Compound, Symmetry, Case, Functional, Remark, Result
Li2TaNbO6, No. 146, (10-10) in-plane biaxial strain of +2.25%, DFT (PBEsol), -, volume per atom 11 Å^3/atom
TaWSe2S2, -, sheet, DFT-LDA, doubtful: it includes the strain energy of another functional's geometry, E_f -0.9 eV atom⁻¹